Ag4Y4Se3STe4 (Pm) was studied in r²SCAN+D3(BJ), where its hole mass (harmonic mean over directions) equals 0.797 m_e and its energy of mixing from YAgSeTe and YAgSTe in the R-3m structure equals 3.440 meV/atom.
The (11-20) surface of UB2 (P6/mmm) (10.7 Å film) was studied in hybrid DFT (HSE06), where its work function equals 3.74 eV. Measurements on UB2 (P6/mmm) find a work function of 3.3 eV (thermionic emission).
A neutral vacant carbon site in Zr4ZnC2Bi (P-6m2) (supercell size: 32 atoms) was studied in DFT (r2SCAN), where its mean outward shift of the defect site's first shell of neighbours equals 0.067 Å and its largest shift of a host atom equals 0.211 Å.
Phosphorus at a substitutional site (site 1 of 2) in C (R-3m) (1-in-64 replacement) was studied in optB88-vdW (remark: doubtful: the moment doesn't fit the electron count, so bands are partly filled on this k-mesh), where its computed gap between filled and empty levels equals 0.000 eV.
Within DFT (LDA), Ru2Cr(001) surface (C2/m) (6.0 Å slab) is found to have a density of states within about 0.2 eV of the Fermi level of 1.428 states/eV per atom, a spin polarisation near the Fermi level of -0.83 % and a largest spin moment on one atom of 1.432 μB.
Within MS-PBEl, In2Pd2Sc (P-3m1) is found to have an energy of formation of -0.73 eV per atom.
Within hybrid DFT (HSE06), a neutral vacant iridium site (site 3 of 3) in ZnIr4Ca2P3 (P-4m2) (30-atom supercell, referenced to the pure elements) (remark: doubtful: it includes the strain energy of another functional's geometry) is found to have a defect formation energy of 0.07 eV.
Within PBEsol+D3(BJ), MgHg2Te3 (Cc) is found to have a hole mass (harmonic mean over directions) of 0.105 m_e.
Gallium incorporated on the indium sublattice (site 2 of 2) in Al3In2BAs6 (Cm) (1-in-6 replacement) was studied in DFT (r2SCAN), where its substitution energy equals -0.34 eV.
Within MACE-MPA-0 (machine-learned potential), Cs4SSe (R-3m) is found to have a shear modulus (Hill average) of 8.83 GPa, a Young's modulus (Hill average) of 22.79 GPa, an elastic constant C11 of 33.80 GPa, an elastic constant C12 of 13.71 GPa, an elastic constant C13 of 12.36 GPa and an elastic constant C33 of 22.62 GPa.
Within PBEsol+D3(BJ), Ga2MgSiN4(100) surface (I-42m) (6.8 Å slab) is found to have a computed band gap of 0.00 eV.
The (110) surface of Mg3BN3 (P4/mmm) (8.7 Å film) was studied in DFT (r2SCAN), where its electron affinity equals 2.94 eV.
Within PET-OMat-S (machine-learned potential), a neutral vacant zinc site (site 2 of 2) in Zn2CuAg (I-4m2) (36-atom supercell, referenced to the pure elements) is found to have a defect formation energy of 0.59 eV.
Sulfur incorporated on the oxygen sublattice (site 1 of 2) in TaLa2NaO6 (R3) (1-in-24 replacement) was studied in DFT (r2SCAN) (remark: doubtful: it includes the strain energy of another functional's geometry), where its substitution energy equals 3.52 eV.
Sn2Cd6S4TeSe3 (Fmm2) was studied in DFT-PBEsol, where its density of states within about 0.4 eV of the Fermi level equals 0.143 states/eV per atom and its energy of mixing from Cd3SnS2Se2 and Cd3SnS2Te2 in the Pmm2 structure equals 2.078 meV/atom.
ZnCo2Y (R3m) was studied in DFT (r2SCAN), where its lattice constant a equals 4.029 Å and its lattice constant c equals 14.64 Å.
Within HSEsol, a sheet of InSbSSe2 (P3m1) (2 layers) is found to have a computed smallest direct gap of 1.043 eV and a hole mass (harmonic mean over directions) of 0.423 m_e.
Within DFT-PBEsol, La3O8 (P-31m) is found to have an energy of formation of -1.45 eV per atom.
Carbon incorporated on the nitrogen sublattice (site 6 of 8) in AlGa2B5N8 (R3m) (doped with 12.5% carbon) was studied in hybrid DFT (HSE06), where its computed gap between filled and empty levels equals 0.000 eV.
Y2Ni2Se (R-3m) was studied in PET-OMat-S (machine-learned potential) (remark: without LO-TO splitting), where its top optical phonon equals 272 cm⁻¹.
Within hybrid DFT (HSE06), Al3GaP3As(11-20) surface (P3m1) (5.8 Å slab) is found to have a computed band gap of 1.85 eV.
A neutral vacant nitrogen site (next to 6 Ta) in NbTa2N3 (P63/mmc) (supercell size: 48 atoms) was studied in DFT (r2SCAN), where its mean outward shift of the defect site's first shell of neighbours equals 0.042 Å and its largest shift of a host atom equals 0.043 Å.
A neutral vacant bismuth site (5-fold site) in Bi3Hf2Cu (P-4m2) (supercell size: 24 atoms) was studied in r²SCAN+SOC, where its density of states within about 0.4 eV of the Fermi level equals 0.499 states/eV per atom.
WMoNb2Se8 (Pmm2) was studied in BEEF-vdW, where its energy of formation equals -0.68 eV per atom.
A (100)-oriented surface of orthorhombic gersdorffite (NiAsS) (11.2 Å slab) was studied in DFT (LDA), where its work function equals 5.05 eV.
ZnNi9Si2 (P4/mmm) was studied in DFT (r2SCAN), where its density of states within about 0.4 eV of the Fermi level equals 0.638 states/eV per atom, its spin polarisation near the Fermi level equals -43.73 % and its largest spin moment on one atom equals 0.480 μB.
Within hybrid DFT (HSE06), gallium incorporated on the cobalt sublattice (next to 4 Al, 4 Co and 4 Ta) in Al3Co3Ta2 (P-4m2) (1-in-12 replacement) (remark: doubtful) is found to have a substitution energy of -0.39 eV.
Au2Nb(001) surface (I4/mmm) (12.1 Å slab) was studied in DFT-PBEsol, where its surface energy equals 1.28 J/m².
InAl3Ga2N6 (P1) was studied in GW (G0W0@HSE06), where its computed band gap equals 3.98 eV.
Within hybrid DFT (HSE06), an ultrathin sheet of In3SeF7 is found to have a computed widest gap near the Fermi level of 4.331 eV and a computed gap between filled and empty levels of 4.331 eV.
Al6NiFe5 (Cmmm) was studied in EAM (force field), where its shear modulus (Hill average) equals 37.27 GPa, its Young's modulus (Hill average) equals 96.29 GPa, its Poisson's ratio (Hill average) equals 0.292, its longitudinal speed of sound in a polycrystal equals 4.959 km/s, its transverse speed of sound in a polycrystal equals 2.689 km/s and its elastic Debye temperature equals 375.9 K.
Within optB88-vdW, niobium incorporated on the tantalum sublattice (next to 3 S and 3 Se) in Mo2Ta2S5Se3 (P3m1) (1-in-6 replacement) is found to have a density of states within about 0.4 eV of the Fermi level of 0.377 states/eV per atom.